Q: What does LAK on r2SCAN geometries give for a Zn atom (neighbours O at 1.90, 1.95 and 2.03 Å; nearest metal Zn at 2.66 Å; 2.04 Å from the defect) at an O vacancy (charge +1; the missing O was bonded to 1 In and 3 Zn; nearest metals Zn at 2.0 Å, Zn at 2.2 Å, In at 2.4 Å, Zn at 2.8 Å and Zn at 3.4 Å) in amorphous In-Zn oxide (In:Zn = 1:3) (remark: a learned potential made the glass; it may ionize in a larger cell; this form is never the stable one in HSE06)?
A: The N_s↑ − N_s↓ in the atom's PAW sphere is 0.022 electrons, the atomic p spin population (PAW sphere) is 0.024 electrons and the on-site d spin population (PAW sphere) is 0.029 electrons.

Q: What does B2GP-PLYP-D3(BJ)//ωB97X-D3(BJ) give for gaseous SiClI2 (name: chlorodiiodosilyl radical)?
A: The IP_ad is 7.35 eV.

Q: What does RPBE on rescaled r2SCAN geometries give for an oxygen interstitial (O_i) in trinickel aluminide (Ni3Al) (Pm-3m) (lowest-energy site, O coordinated by 4 Ni and 2 Al, relative to gas-phase O2) (remark: not checked against measurements; run without spin, though r2SCAN would give the crystal moments)?
A: The energy of solution ΔE_sol (ZPE not included) is 0.02 eV and the dissolution energy with r2SCAN zero-point correction is 0.06 eV.

Task: estimate the rev-vdW-DF2 result for dissociation of adsorbed Rh(cyclo[CH2CHCHCHCHCH]) into Rh* and cyclo[CH2CHCHCHCHCH]* on Rh(211).
Answer: Rh-C bond length in the transition state (breaking bond) 3.25 angstrom, modulus of the imaginary harmonic frequency of the transition structure on a rigid slab 95 cm-1, net adsorbate charge at the transition state from Bader analysis -0.13 e and E_ZPE(TS) − E_ZPE(IS) -0.01 eV

Q: What does LC-ωPBE-D3(BJ)/SMD//B3LYP-D4 give for the reaction Si(NH2)3(OSiF3) + H2O → Si(OH)(NH2)3 + SiF3(OH) in aqueous solution (solutes in molecular (undissociated) form, 1 M in pure water, implicit solvation only) (remark: checked against only a few measurements)?
A: The ΔG of reaction (25 °C) is 12.5 kJ/mol.

Q: What does RPBE//rev-vdW-DF2 give for dissociation of adsorbed CH3N into adsorbed CH3 and an adsorbed N atom on Si-terminated IrSi(011) (axes b < a < c) (remark: not checked against measurements)?
A: The reaction energy for separately adsorbed reactants and products is -0.06 eV.

Task: estimate the rev-vdW-DF2 result for the dissociation step *CH3C(C)(CH3)NH2 → *CH3C(C)CH3 + *NH2 on the (111) facet of Ir (remark: not checked against measurements).
Answer: reaction energy for separately adsorbed reactants and products -0.23 eV

Task: estimate the rev-vdW-DF2 result for CH3C(CH)CH on Al/Ni-terminated NiAl(110) (remark: this method missed its lab check).
Answer: E_f (vs. CH4(g), H2(g)) 4.13 eV

Task: estimate the r2SCAN molecular dynamics result for one impact of a neutral 8 eV He atom on bare (100) face of W (incident along the normal, on a line that passes 0.35 Å from W 1.5 Å below the top and 1.87 Å from W 3.1 Å below the top, slab at 0 K) (remark: not checked against measurements; one trajectory, not a mean).
Answer: number of unhealed bond breaks in the slab 0.00

Q: What does HSE06//r2SCAN+rVV10 give for the reaction 1/2 Br2(g) → Br(surface) on initially bare Si(100), with buckled dimers (p(2×2)), after adsorbing 3.4 Br per nm² (1.18 nm² cell) (remark: r2SCAN+rVV10 missed its lab check on metals)?
A: The average ΔE of reaction over the coverage range from zero to the present coverage is -2.29 eV and the mean differential reaction energy over the coverage step from 1.7 per nm² to this coverage is -2.29 eV.

Task: estimate the r²SCAN result for a defect pair of an oxygen-for-selenium substitution and a selenium vacancy (O_Se–V_Se) in 2H-tungsten diselenide (2H polytype, at the measured lattice, charge 0, atom: O with 3 W at 2.05 Å, part of the defect).
Answer: ground-state q_Bader(O) -1.09 e

Task: estimate the one-shot HSE06 on r2SCAN+rVV10 orbitals and geometries result for a vacuum-separated HfO2 (011) slab containing 8 cation planes and constructed from the non-centrosymmetric orthorhombic structure (space group Pca2_1) (polar axis along c, under +1.5% biaxial strain, clean surfaces) (remark: not checked against measurements; includes the effect of the field from its faces' net charge; it may have no barrier to the lower form; only metastable).
Answer: slab excess energy over the equally strained bulk, divided by the combined area of both faces 1.665 J/m² and excess energy over the strain-free bulk monoclinic polymorph (P21/c) 584.2 meV per cation

Task: estimate the LAK on r2SCAN geometries result for an O atom (bonded to 1 In and 3 Ga; to 1 In and 2 Ga without the defect; 3.31 Å from the defect) at interstitial H (charge -1; as H on metal; nearest metals Ga at 1.6 Å, Ga at 2.9 Å, Ga at 3.1 Å, In at 3.2 Å and In at 3.2 Å) in a-InGaZnO (In:Ga:Zn = 1:4:1) (remark: such values missed their lab check; a learned potential made the glass; usually not the lowest form at this charge; includes a lasting rearrangement of the glass).
Answer: oxygen-17 quadrupolar coupling C_Q 2.68 MHz

Q: What does r2SCAN on r2SCAN+rVV10 geometries give for a C atom (bonded to N and 3 C) of intact adsorbed tBuNH2 on bare Ru(0001) (coverage 0.99 per nm²)?
A: The ground-state partial charge on C from Bader analysis is 0.35 e, the Bader charge on core-ionised C, counting the hole's positive charge is -0.73 e and the number of electrons gained by the adsorbate on core-hole formation from Bader analysis, which overestimates the charge transfer is 0.41.

Task: estimate the RPBE result for a germanium-for-ruthenium substitution (Ge_Ru) in B2 ruthenium aluminide (Pm-3m) (remark: not checked against measurements).
Answer: principal value of the isotropic elastic dipole tensor, P (positive = expansive) 4.6 eV

Task: estimate the transition-state theory on r2SCAN+rVV10 result for H2 adsorbed on amorphous Al2O3 with 7.2 OH per nm², carrying the product of MoCl5 → MoCl4* + Cl* (with one of the surface's O pulled off it and onto the Mo in the product's settled form, so that the unit has no bond to the surface) (supercell area of 1.11 nm²) (remark: not checked against measurements; one patch of a glass that a learned potential made; the precursor's own reaction is doubtful; the slab has a lower form).
Answer: base-10 logarithm of the Arrhenius A factor for non-dissociative desorption in s⁻¹ at 250 °C 11.9, common logarithm of k_des in s⁻¹ for the molecularly adsorbed species leaving intact at 150 °C 12.3, common logarithm of k_des in s⁻¹ for the molecularly adsorbed species leaving intact at 250 °C 12.2, common logarithm of k_des in s⁻¹ for the molecularly adsorbed species leaving intact at 350 °C 12.1 and common logarithm of k_des in s⁻¹ for the molecularly adsorbed species leaving intact at 450 °C 12.1

Q: What does PBE0-D3(BJ)//ωB97X-D3(BJ) give for Sn(OH)⁻ formation by electron attachment to gas-phase SnF(OH) with loss of a neutral fluorine atom (remark: not checked against measurements)?
A: The thermodynamic energy threshold E_thr at 0 K is 4.29 eV.

Task: estimate the HSE06 result for F on O's site next to a vacancy of Ge in rutile GeO2 (P42/mnm) (in its lowest form at each charge) (remark: not checked against measurements).
Answer: ΔE^f (q = -3, E_F = E_v, hydrostatic, ΔV/V_0 = -1.5%) 178 meV, ΔE^f (q = -3, E_F = E_v, hydrostatic, ΔV/V_0 = +1.5%) -193 meV, formation energy at -2% (001) biaxial strain relative to the unstrained crystal, charge state -3, Fermi level at the valence band maximum 452 meV, formation energy at +2% (001) biaxial strain relative to the unstrained crystal, charge state -3, Fermi level at the valence band maximum -502 meV, formation energy at -1% strain under [100] uniaxial stress relative to the unstrained crystal, charge state -3, energetically most favourable orientation, Fermi level at the valence band maximum 83 meV and formation energy at +1% strain under [100] uniaxial stress relative to the unstrained crystal, charge state -3, energetically most favourable orientation, Fermi level at the valence band maximum -53 meV

Task: estimate the ωB97X-D3(BJ) result for the product complex of the gas-phase reaction Ru(EtCp)(dmpd) + Si(NH2)4 → Ru(NHSi(NH2)3)(EtCp) + Hdmpd (singlet; second reactant: a molecular model of an amino group; surface modeled: silicon nitride; Hdmpd: 2,4-dimethyl-1,3-pentadiene, dmpd: 2,4-dimethylpentadienyl).
Answer: ΔS(298 K, 1 bar) relative to separated reactants -181.0 J/(mol K) and total Hirshfeld charge of the reactant 1 fragment 0.29 e

Task: estimate the r2SCAN+rVV10//rev-vdW-DF2 result for the decomposition of surface-bound Mo(OH) to surface-bound MoO and hydrogen adatom on Mo(110) (remark: this method puts whole depositions too far uphill).
Answer: reaction energy for separately adsorbed reactants and products -1.16 eV

Task: estimate the r2SCAN-D4/SMD//B3LYP-D4 result for Si-N bond breaking by H2O (NH3-assisted, aqueous, Si3N4 cluster model Si(OH)3-NH2) (3 extra explicit H2O, [etchant] = 1 M, associative pathway) (remark: this method missed its lab check; in ωB97M-V/SMD it lies below a neighboring minimum, so is no barrier from that side).
Answer: Gibbs free energy change from the isolated reactants to the second transition state (hydrogen transfer) at 25 °C -4.7 kJ/mol

Q: What does B2GP-PLYP-D3(BJ)//ωB97X-D3(BJ) give for the gas-phase dissociative electron attachment e⁻ + SbHMe → SbH⁻ + CH3 (remark: not checked against measurements)?
A: The thermodynamic energy threshold E_thr at 0 K is 0.98 eV.

Task: estimate the HSE06 on r2SCAN geometries result for a Ga atom (bonded to 4 O; 3.70 Å from the defect) at an O vacancy (charge +2; the missing O was bonded to 3 In and 1 Ga; nearest metals In at 2.2 Å, Ga at 2.2 Å, In at 2.4 Å, In at 2.9 Å and Zn at 3.5 Å) in a-InGaZnO4 (remark: such values missed their lab check; a learned potential made the glass).
Answer: ⁷¹Ga quadrupolar coupling constant C_Q -14.3 MHz

Q: What does r²SCAN give for an O atom (bonded to 2 In and 1 Ga at 1.81 to 2.18 Å) in a-InGaZnO (In:Ga:Zn = 1:3:2) (non-defective cell, melt-quench realization 2) (remark: such values missed their lab check; a learned potential made the glass)?
A: The oxygen-17 quadrupolar coupling C_Q is 3.65 MHz and the electric field gradient asymmetry parameter is 0.61.

Task: estimate the r2SCAN+rVV10 result for C2H5OH* on an otherwise adsorbate-free Pd(111) facet (adsorbed as the whole molecule, 0.95 per square nanometre) (remark: this method missed its lab check).
Answer: adsorption energy (negative if bound) -0.84 eV

Task: estimate the r2SCAN+rVV10 result for Nb-for-Zr substitution in a freestanding 1T-phase ZrSe2 monolayer (remark: not checked against measurements).
Answer: formation energy when neutral (from bcc Nb and hcp Zr) 2.32 eV

Task: estimate the ωB97M-V/C-PCM//B3LYP-D4 result for the Si–O bond-breaking reaction in HF-assisted aqueous hydrolysis of a low-k organosilicate, modeled by the Si(CH3)(OH)2-OSiH3 cluster (with 3 extra explicit water molecules and 1 M etchant, via an associative route other than the lowest route identified) (remark: this method missed its lab check).
Answer: Gibbs free energy barrier at 25 °C (largest rise from the reactants or any preceding minimum) 106.3 kJ/mol

Q: What does r²SCAN give for an In atom (bonded to 6 O at 2.06 to 2.51 Å) in amorphous In-Zn mixed oxide with a molar In-to-Zn ratio of 2:1 (non-defective cell, melt-quench realization 1) (remark: such values missed their lab check, which had only other elements; a learned potential made the glass; the sign means little, as η is near 1)?
A: The quadrupole coupling constant C_Q of ¹¹⁵In is 193 MHz and the electric field gradient asymmetry parameter is 0.90.

Task: estimate the PBE0-D3(BJ)//ωB97X-D3(BJ) result for electron-impact cracking of OsO2Cl gas to OsOCl⁺ + O + 2e⁻ (remark: not checked against measurements; a ground state's spin is unsure).
Answer: thermodynamic energy threshold E_thr at 0 K 15.18 eV

Task: estimate the LDA result for tetragonal (P42/nmc) ZrO2 with Ge on 18.8% of the cation sites (stress-free, one quasi-random Zr26Ge6O64 cell) (remark: not checked against measurements).
Answer: minimum pseudocubic lattice parameter 4.981 angstrom, middle pseudocubic lattice parameter 4.981 angstrom and maximum pseudocubic lattice parameter 5.155 angstrom

Q: What does r2SCAN-D4//ωB97X-D3(BJ) give for the gas-phase dissociative ionization e⁻ + InMe3(OMe2) → InMe3 + Me2O⁺ + 2 e⁻ (remark: not checked against measurements)?
A: The thermodynamic energy threshold E_thr at 0 K is 10.00 eV.

Task: estimate the HSE06 result for C substituting for O in a stack of amorphous SiO2 sandwiched between Mo(110) electrodes, with 1.8 nm⁻² of excess O (in the a-SiO2 dielectric, 9.0 Å from the terminating plane of the electrode at interface 1, first shell of 2 Si, density per area 8.9×10¹³ cm⁻²) (remark: one site in one model; includes a wider rearrangement of the stack; not checked against measurements).
Answer: defect formation energy (DFE) at the electrode's E_F, w.r.t. C(graphite) and molecular O2 8.04 eV